O_i in a-In-Ga-Zn-O (In:Ga:Zn = 1:1:4), site hosting a peroxo group at defect charge 0, one O having Zn and In neighbors at 2.00 and 2.20 Å respectively, its partner two Zn at 1.97 and 1.99 Å | HSE06 hybrid DFT (remark: a learned potential made the glass; not checked against measurements, and a related check on crystals missed; a single hole may be bound too weakly; one site in one model; includes a lasting rearrangement of the glass; a lower form of another sort isn't counted) | (0/−1) defect level below the bottom of the conduction band 0.60 eV | (−1/−2) defect level below the bottom of the conduction band 1.32 eV | (0/−1) defect level above the top of the valence band 1.80 eV | (−1/−2) defect level above the top of the valence band 1.07 eV
single O$_{2}$ molecule in an interstitial position in amorphous 1:1 In-Zn oxide, average over sites adjacent to voids | HSE06 (relaxed in HSE06) (remark: a learned potential made the glass; not checked against measurements, and a related check on crystals missed) | (0/−2) defect level below the bottom of the conduction band 0.42 eV